Computed values

trigonal AgGaSSe (P3m1)
functional: PBE+D3(BJ)
crystal density: 5.090 g cm⁻³
average nearest-neighbor distance: 2.448 angstrom
unit cell dimension a: 3.958 angstrom
unit-cell parameter c: 13.88 angstrom
mean distance between the silver site and the 4 closest atoms: 2.439 angstrom

trigonal Hg<sub>3</sub>SeTe<sub>2</sub> (P3m1)
functional: r²SCAN
crystal density: 7.701 g cm⁻³
average nearest-neighbor distance: 2.766 angstrom
unit cell dimension a: 4.559 angstrom
unit-cell parameter c: 22.42 angstrom
mean distance between the mercury site and the 4 closest atoms: 2.797 angstrom